| Crystal | Space group | System | Theory | Remark | Result |
|---|---|---|---|---|---|
| trigonal Zn₂MgO₃ | P3m1 | (101̄0)-plane biaxial strain: +3% | PET-OMat-S+D3(BJ) (machine-learned potential) | - | average volume per atom 12.4 Å³ per atom |
| tetragonal Bi₂TaSbO₁₀ | P4mm | at 1.5 GPa | PET-OMat-S (machine-learned potential) | - | average volume per atom 20.8 Å³ per atom |
| WSTe | - | two-dimensional structure | HSE06 | doubtful | IP 4.69 eV |
| hexagonal ZrHfCN | P6̄m2 | (0001)-plane biaxial strain: -1% | PBE | - | calculated E_gap 0.00 eV |